## amorphous indium gallium oxide with an atomic In:Ga ratio of 2:1, O atom (bonded to 4 In at 2.13 to 2.27 Å), non-defective cell, melt-quench realization 7
r2SCAN with semicore states results
remark: such values missed their lab check; a learned potential made the glass
¹⁷O quadrupolar coupling constant C_Q: -1.55 MHz

## amorphous indium zinc oxide with an atomic In:Zn ratio of 1:2, O atom (bonded to 4 Zn; 3.05 Å from the defect) at an O vacancy with two H 4.1 and 4.2 Å away (charge 0; as two H on metals; the missing O was bonded to 4 In; the metals nearest to the vacant site are In at 2.3 Å, In at 2.6 Å, In at 2.6 Å, In at 2.8 Å and Zn at 3.0 Å)
HSE06 on r2SCAN geometries results
remark: such values missed their lab check; a learned potential made the glass
¹⁷O quadrupolar coupling constant C_Q: 2.73 MHz

## In-Ga-Zn oxide (amorphous, 1:4:1 metal atomic ratio), O atom (bonded to 1 In, 1 Ga and 1 Zn; 3.59 Å from the defect) at an O vacancy holding one H (charge -1; as H on metal; the missing O was bonded to 1 In, 1 Ga and 1 Zn; nearest metals Ga at 1.5 Å, In at 1.8 Å, Zn at 2.3 Å, In at 3.4 Å and Ga at 3.6 Å)
HSE06 on r2SCAN geometries results
remark: such values missed their lab check; a learned potential made the glass; metals trap two of the electrons, and in HSE06 such forms are almost never as stable as charge +1
¹⁷O quadrupolar coupling constant C_Q: 5.20 MHz

## In-Ga-Zn oxide (amorphous, 3:2:1 metal atomic ratio), O atom (neighbours Ga at 1.81 Å (which has 4 O), Zn at 2.00 Å (4 O), In at 2.08 Å (5 O); 2.46 Å from the defect) at an O vacancy (charge +2; the missing O was bonded to 1 In, 1 Ga and 1 Zn; nearest metals In at 2.2 Å, Ga at 2.5 Å, Zn at 2.7 Å, Zn at 2.7 Å and In at 3.5 Å)
LAK on r2SCAN geometries results
remark: such values missed their lab check; a learned potential made the glass
¹⁷O quadrupolar coupling constant C_Q: 4.74 MHz
quadrupolar asymmetry: 0.31

## amorphous indium zinc oxide with an atomic In:Zn ratio of 5:1, O atom (bonded to 3 In and 1 Zn; 3.66 Å from the defect) at an O vacancy holding one H (charge +1; as H on metal; the missing O was bonded to 2 In and 2 Zn; nearest metals Zn at 1.9 Å, In at 2.2 Å, In at 2.3 Å, Zn at 2.7 Å and In at 3.8 Å)
r²SCAN results
remark: such values missed their lab check; a learned potential made the glass
¹⁷O quadrupolar coupling constant C_Q: 1.50 MHz
quadrupolar asymmetry: 0.64

## amorphous In-Ga oxide (In:Ga = 1:5), O atom (bonded to 1 In and 2 Ga; 2.68 Å from the defect) at an O vacancy (charge +2; the missing O was bonded to 1 In and 2 Ga; nearest metals Ga at 2.4 Å, Ga at 2.6 Å, In at 2.6 Å, In at 3.0 Å and Ga at 3.1 Å)
HSE06 on r2SCAN geometries results
remark: such values missed their lab check; a learned potential made the glass; includes a lasting rearrangement of the glass
¹⁷O quadrupolar coupling constant C_Q: 5.77 MHz

## amorphous indium gallium oxide with an atomic In:Ga ratio of 3:1, O atom (bonded to 3 In at 2.01 to 2.05 Å), non-defective cell, melt-quench realization 5
LAK on r2SCAN geometries results
remark: such values missed their lab check; a learned potential made the glass
¹⁷O quadrupolar coupling constant C_Q: 4.56 MHz

## amorphous gallium zinc oxide with an atomic Ga:Zn ratio of 1:2, O atom (bonded to 4 Zn; 3.17 Å from the defect) at an O vacancy (charge +2; the missing O was bonded to 2 Ga and 1 Zn; nearest metals Zn at 2.8 Å, Ga at 2.9 Å, Ga at 3.0 Å, Zn at 3.0 Å and Ga at 3.3 Å)
LAK on r2SCAN geometries results
remark: such values missed their lab check; a learned potential made the glass; includes a lasting rearrangement of the glass
¹⁷O quadrupolar coupling constant C_Q: 2.08 MHz

## In-Ga-Zn oxide (amorphous, 4:1:1 metal atomic ratio), O atom (bonded to 3 In and 1 Zn; 2.89 Å from the defect) at an O vacancy holding one H (charge -1; as H on metal; the missing O was bonded to 1 In and 2 Ga; nearest metals Ga at 1.6 Å, In at 1.7 Å, Ga at 2.1 Å, In at 3.5 Å and In at 3.6 Å)
LAK on r2SCAN geometries results
remark: such values missed their lab check; a learned potential made the glass; it may ionize in a larger cell; metals trap two of the electrons, and in HSE06 such forms are almost never as stable as charge +1
¹⁷O quadrupolar coupling constant C_Q: -2.00 MHz

## In-Ga-Zn oxide (amorphous, 3:1:1 metal atomic ratio), O atom (bonded to 3 In and 1 Zn at 2.02 to 2.41 Å), non-defective cell, melt-quench realization 7
LAK on r2SCAN geometries results
remark: such values missed their lab check; a learned potential made the glass
¹⁷O quadrupolar coupling constant C_Q: 2.03 MHz

## amorphous gallium zinc oxide with an atomic Ga:Zn ratio of 2:1, O atom (bonded to 1 Ga and 3 Zn; 2.80 Å from the defect) at an O vacancy holding one H (charge +1; as H on metal; the missing O was bonded to 2 Ga and 2 Zn; nearest metals Ga at 2.2 Å, Zn at 2.4 Å, Ga at 2.4 Å, Zn at 2.6 Å and Ga at 3.5 Å)
r²SCAN results
remark: such values missed their lab check; a learned potential made the glass
¹⁷O quadrupolar coupling constant C_Q: -2.25 MHz
quadrupolar asymmetry: 0.71

## In-Ga-Zn oxide (amorphous, 1:3:6 metal atomic ratio), O atom (bonded to 3 Ga and 1 Zn at 1.86 to 2.29 Å), non-defective cell, melt-quench realization 5
LAK on r2SCAN geometries results
remark: such values missed their lab check; a learned potential made the glass
¹⁷O quadrupolar coupling constant C_Q: 2.62 MHz